| Compound | Symmetry | Functional | Remark | ΔEf [eV atom⁻¹] | observed |
|---|---|---|---|---|---|
| Ni3Sn-type La3Al | - | r²SCAN+SOC | - | -0.27 | - |
| Ba2CaScTi2O9 | P-3m1, no. 164 | rMS-RPBEl | - | -2.89 | - |
| ordered Zr0.5Ti0.5I2.5Br0.5 | Cm, no. 8 | r²SCAN+D3(BJ) | - | -1.38 | - |
| TaNbW2Mo4 | P2/m | PET-OMat-S (machine-learned potential) | - | -0.07 | - |
| LaRhNiSnAs | P4/nmm, no. 129 | SevenNet-0 (machine-learned potential) | - | -0.82 | - |
| ZrS2 | R-3m, no. 166 | LDA | - | -1.69 | ZrS2 (α, P-3m1): formation enthalpy -577.39 kJ/mol, or -1.9948 eV/atom (298 K) |
| HfMo2N3 | P6322 | r²SCAN+SOC | doubtful: it includes the strain energy of another functional's geometry | -0.87 | - |
| ZrTeHI | R3m, no. 160 | r²SCAN-L | doubtful: it includes the strain energy of another functional's geometry | -0.97 | - |
| ordered In0.375Ga0.125Al0.5Sb0.125As0.875 | Pm, no. 6 | rSCAN | doubtful: it includes the strain energy of another functional's geometry | -0.45 | - |
| Ba4As2Se | Fd-3m, no. 227 | PET-OMat-S+D3(BJ) (machine-learned potential) | - | -1.25 | - |
| Co2NiB | I-4 | HSE06 | doubtful: it includes the strain energy of another functional's geometry | -0.13 | - |
| Ag13In2 | P-1, no. 2 | TM | doubtful: it includes the strain energy of another functional's geometry | -0.04 | - |
| Cs2PbCl2At2 | I4/mmm, no. 139 | PBEsol | - | -1.44 | - |
| Cs2PdTe2 | Immm, no. 71 | r²SCAN+SOC | doubtful: it includes the strain energy of another functional's geometry | -0.97 | - |
| Nb2W3Mo4 | P-3m1, no. 164 | PET-OMat-S (machine-learned potential) | - | -0.09 | - |
| Hf2ZrIrAu2Al3 | Amm2, no. 38 | PBEsol | - | -0.77 | - |
| Zr6N6Te2S | P-31m, no. 162 | WC | doubtful: it includes the strain energy of another functional's geometry | -1.82 | - |
| Ba4ZrTa3O12 | R-3m, no. 166 | PBEsol | - | -3.00 | - |
| ordered CuAl0.5In0.25Ga0.25O2 | C2/m, no. 12 | RPA@r²SCAN | - | -1.88 | - |
| CsKNaP | P-3m1, no. 164 | r²SCAN+D3(BJ) | - | -0.41 | - |
| WRu2Pt | Cmcm, no. 63 | HSE06 | - | -0.31 | - |
| hexagonal Ga2S3 | P61 | WC | doubtful: it includes the strain energy of another functional's geometry | -0.72 | Ga2S3 (Cc): formation enthalpy -516.3 kJ/mol (298 K) |
| YWN3 | C2/m, no. 12 | r2SCAN | - | -1.16 | - |
| Ti4CSb2 | I4/mmm | r²SCAN+SOC | - | -0.68 | - |